| Formula | Space group | Functional | Rigidity modulus [GPa] | Young's modulus E [GPa] | ν | Density [g/cc] | Hydrostatic bulk modulus [GPa] | Universal anisotropy index (5G_V/G_R + K_V/K_R − 6) |
|---|---|---|---|---|---|---|---|---|
| C14H10CdN12S2 | P21/c | r²SCAN+rVV10 | 7.0 | 18.5 | 0.32 | 1.96 | 13.7 | 6.3 |